Computed values

Compound; System; Method; C–I distance in the transition state, breaking bond [angstrom]; abs(ν_imag) at the TS, rigid slab [1/cm]; Transition-state net Bader charge of the adsorbate [e]; Zero-point energy correction to the forward activation energy [eV]
CH3CH2I* → C2H5* + I* step on the (0001) facet of Ru precovered with 0.6 p-cymene per nm²; 1.59 nm² cell, cymene: p-cymene; rev-vdW-DF2; 2.63; 275; -0.13; -0.09